DFT results

SnMoS4, ultrathin sheet; PBEsol; workfunction: 5.99 eV
Hg6S5Se [P3m1, trigonal]; PET-MAD-S 1.6 (machine-learned potential); formation enthalpy: -0.23 eV/atom